{"formula": "interstitial-type O defect near the boundary of a SiO2 layer on Si3N4", "case": "5.5 Å inside a-SiO2 from interface 1, Si coordination number 2 (q = 0) and 2 (q = -2)", "xc": "HSE", "remark": "one site in one model; shallow levels aren't counted; the defect moves or rebonds away from this site; its depth differs with its charge", "stable charge state q at EF = EV (amorphous Si3N4) [e]": 0.00, "charge state of lowest formation energy at the conduction band minimum of amorphous Si3N4 [e]": -2}